First-principles data

At the r²SCAN level, the (111) surface of Pt5ZnP in P4/mmm shows a surface energy of 1.67 J/m². At the r²SCAN+rVV10 level, the (110) surface of ordered YTe0.8Se0.2 in I4/m shows a surface energy of 0.74 J/m².